At the PBE level, KMgZn3AsO3 (space group Amm2, #38) shows a density ρ of 4.069 g/cc, an average nearest-neighbour interatomic distance of 2.115 Å, a unit cell dimension a of 4.252 Å, a unit-cell edge length b of 6.426 Å, a unit cell dimension c of 11.42 Å and a mean nearest-neighbour (NN) distance of zinc for a coordination number of 2 of 1.974 Å. At the PBE level, sodium copper tungsten oxide (Na2CuW2O8) (space group P-1, #2) shows a density ρ of 6.048 g/cc, an average nearest-neighbour interatomic distance of 1.914 Å, a unit cell dimension a of 5.336 Å, a unit-cell edge length b of 5.624 Å, a unit cell dimension c of 6.273 Å and a mean nearest-neighbour (NN) distance of sodium for a coordination number of 5 of 2.294 Å. According to PBE, Ge5C3 (space group P-43m, #215) has a density ρ of 5.598 g/cc, an average nearest-neighbour interatomic distance of 2.104 Å, a unit cell dimension a of 4.910 Å, a mean nearest-neighbour (NN) distance of carbon for a coordination number of 4 of 2.078 Å and a mean nearest-neighbour (NN) distance of germanium for a coordination number of 4 of 2.162 Å. According to PBEsol, ScGa2In3N6 (space group C2/m) has a density ρ of 7.487 g/cc, an average nearest-neighbour interatomic distance of 2.189 Å, a unit cell dimension a of 5.484 Å, a unit-cell edge length b of 9.538 Å, a unit cell dimension c of 5.501 Å and an angle between the a and c axes of the conventional cell of 109.1 degrees. At the PBEsol level, Ba2ZrRuO6 (space group P4/mmm) shows a density ρ of 6.877 g/cc, an average nearest-neighbour interatomic distance of 2.186 Å, a unit cell dimension a of 5.765 Å, a unit cell dimension c of 4.090 Å and a mean nearest-neighbour (NN) distance of barium for a coordination number of 12 of 2.886 Å. At the PBE level, gallium lanthanum yttrium oxide (Ga2LaYO6) (space group R32, #155) shows a density ρ of 6.519 g/cc, an average nearest-neighbour interatomic distance of 2.061 Å, a unit cell dimension a of 5.546 Å, a unit cell dimension c of 13.29 Å, a mean nearest-neighbour (NN) distance of lanthanum for a coordination number of 3 of 2.366 Å and a mean nearest-neighbour (NN) distance of yttrium for a coordination number of 3 of 2.245 Å. According to PBEsol, cesium rubidium barium iodide (Cs3RbBa4I12) (space group Pm, #6) has a density ρ of 4.473 g/cc, an average nearest-neighbour interatomic distance of 3.482 Å, a unit cell dimension a of 9.085 Å, a unit-cell edge length b of 5.216 Å, a unit cell dimension c of 20.03 Å and an angle between the a and c axes of the conventional cell of 90.45 degrees. At the PBE level, lutetium yttrium iridium carbide (LuYIr6C4) (space group P6/mmm, #191) shows a density ρ of 15.51 g/cc, an average nearest-neighbour interatomic distance of 2.351 Å, a unit cell dimension a of 5.382 Å, a unit cell dimension c of 6.254 Å and a mean nearest-neighbour (NN) distance of carbon for a coordination number of 6 of 2.204 Å. According to PBEsol, calcium magnesium fluoride (CaMgF4) (space group P4/mmm, #123) has a density ρ of 3.345 g/cc, an average nearest-neighbour interatomic distance of 2.213 Å, a mean nearest-neighbour (NN) distance of calcium for a coordination number of 8 of 2.296 Å and a mean nearest-neighbour (NN) distance of magnesium for a coordination number of 8 of 2.196 Å. According to PBEsol, HfSnGe2O8 (space group P2/m, #10) has a density ρ of 7.270 g/cc, an average nearest-neighbour interatomic distance of 1.932 Å, a unit cell dimension a of 4.623 Å, a unit-cell edge length b of 3.052 Å, a unit cell dimension c of 9.238 Å and an angle between the a and c axes of the conventional cell of 91.04 degrees. According to PBE, fcc Cu (remark: doubtful) has a density ρ of 8.799 g/cc. Experiment gives it a density of 8.933 g/cm³ (fcc, 293 K, X-ray). According to PBE, iron nickel arsenide (Fe3NiAs8) (space group P2/m, #10) has a density ρ of 7.325 g/cc, an average nearest-neighbour interatomic distance of 2.355 Å, a unit cell dimension a of 5.256 Å, a unit-cell edge length b of 2.979 Å, a unit cell dimension c of 11.96 Å and an angle between the a and c axes of the conventional cell of 90.01 degrees. At the PBE level, GeSeS (space group Cc) shows a density ρ of 3.204 g/cc, an average nearest-neighbour interatomic distance of 2.300 Å, a unit cell dimension a of 8.497 Å, a unit-cell edge length b of 11.40 Å, a unit cell dimension c of 12.45 Å and an angle between the a and c axes of the conventional cell of 108.7 degrees. Experiment gives GeSeS (β) a density of 3.6 g/cm³ (phase obtained by shock compression). According to PBEsol, lithium niobium vanadium fluoride (Li2NbVF6) (space group R3, #146) (remark: doubtful) has a density ρ of 4.412 g/cc, an average nearest-neighbour interatomic distance of 1.986 Å, a unit cell dimension a of 4.993 Å, a unit cell dimension c of 14.21 Å, a mean nearest-neighbour (NN) distance of vanadium for a coordination number of 6 of 2.057 Å and a mean nearest-neighbour (NN) distance of niobium for a coordination number of 6 of 2.138 Å. At the PBEsol level, nickel platinum arsenide (NiPt3As8) (space group R-3, #148) shows a density ρ of 9.956 g/cc, an average nearest-neighbour interatomic distance of 2.415 Å, a unit cell dimension a of 8.375 Å, a unit cell dimension c of 10.24 Å, a mean nearest-neighbour (NN) distance of platinum for a coordination number of 6 of 2.490 Å and a mean nearest-neighbour (NN) distance of nickel for a coordination number of 6 of 2.397 Å. According to PBEsol, tin silicide (Sn3Si) (space group Imm2, #44) has a density ρ of 5.196 g/cc, an average nearest-neighbour interatomic distance of 2.604 Å, a unit cell dimension a of 4.404 Å, a unit-cell edge length b of 14.55 Å, a unit cell dimension c of 7.662 Å and a mean nearest-neighbour (NN) distance of silicon for a coordination number of 4 of 2.615 Å. According to PBE, InAlGa2O6 (space group R3) has a density ρ of 5.961 g/cc, an average nearest-neighbour interatomic distance of 1.956 Å, a unit cell dimension a of 5.132 Å, a unit cell dimension c of 13.82 Å, a mean nearest-neighbour (NN) distance of gallium for a coordination number of 6 of 2.050 Å and a mean nearest-neighbour (NN) distance of aluminum for a coordination number of 6 of 1.948 Å. According to PBE, BiScSb2Se2Te4 (space group Pm) has a density ρ of 5.800 g/cc, an average nearest-neighbour interatomic distance of 2.863 Å, a unit cell dimension a of 7.354 Å, a unit-cell edge length b of 4.214 Å, a unit cell dimension c of 10.98 Å and an angle between the a and c axes of the conventional cell of 101.2 degrees. At the PBEsol level, Ga2AsBr (space group Pmn21, #31) shows a density ρ of 4.372 g/cc, an average nearest-neighbour interatomic distance of 2.472 Å, a unit cell dimension a of 3.967 Å, a unit-cell edge length b of 6.074 Å, a unit cell dimension c of 9.276 Å and a mean nearest-neighbour (NN) distance of bromine for a coordination number of 3 of 2.668 Å. According to r2SCAN, ScGaGeSiO7 (space group P1, #1) has a density ρ of 4.389 g/cc, an average nearest-neighbour interatomic distance of 1.741 Å, a unit cell dimension a of 4.803 Å, a unit-cell edge length b of 5.181 Å, a unit cell dimension c of 5.306 Å and a mean nearest-neighbour (NN) distance of scandium for a coordination number of 6 of 2.130 Å. At the PBE level, rubidium cadmium mercury arsenide (RbCd3HgAs3) (space group Pmm2, #25) shows a density ρ of 6.241 g/cc, an average nearest-neighbour interatomic distance of 2.894 Å, a unit cell dimension a of 4.590 Å, a unit-cell edge length b of 4.601 Å, a unit cell dimension c of 10.69 Å and a mean nearest-neighbour (NN) distance of mercury for a coordination number of 5 of 2.934 Å. According to r2SCAN, In2GaAl3Sb2As4 (space group Cm, #8) has a density ρ of 4.792 g/cc, an average nearest-neighbour interatomic distance of 2.519 Å, a unit cell dimension a of 13.98 Å, a unit-cell edge length b of 4.230 Å, a unit cell dimension c of 11.97 Å and an angle between the a and c axes of the conventional cell of 115.3 degrees. At the PBE level, zirconium vanadium hydride (ZrV2H4) (space group I41/a, #88) shows a density ρ of 5.580 g/cc, an average nearest-neighbour interatomic distance of 1.836 Å, a unit cell dimension a of 5.454 Å, a unit cell dimension c of 7.889 Å and a mean nearest-neighbour (NN) distance of zirconium for a coordination number of 8 of 2.063 Å. At the PBEsol level, Hf4Sn2SiGeO16 (space group P-4m2, #115) shows a density ρ of 7.478 g/cc, an average nearest-neighbour interatomic distance of 1.863 Å, a unit cell dimension a of 6.713 Å, a unit cell dimension c of 6.445 Å, a mean nearest-neighbour (NN) distance of silicon for a coordination number of 4 of 1.653 Å and a mean nearest-neighbour (NN) distance of germanium for a coordination number of 4 of 1.762 Å.